## Sc4PSe2S (space group P2/m), Cl substituting for S, 1 in 4
r2SCAN+SOC results
near-Fermi-level density of states (DOS, window half-width ≈ 0.4 eV): 0.471 states/eV per atom